DFT results

| Formula | Space group | Theory | Result |
|---|---|---|---|
| cubic FeZrF6 | - | DFT (PBEsol) | theoretical band gap 0.00 eV |
| tetragonal LaPbO2Br | I4mm, no. 107 | DFT (PBEsol) | mean electron mass 0.43 m_e |
| tetragonal Ba2Cu4Sn3Bi | P-4m2, no. 115 | HISS | theoretical band gap 0.00 eV |
| tetragonal ScPb2TaO6 | I4/m, no. 87 | HSE06 hybrid DFT | volume 13.3 Å³/atom |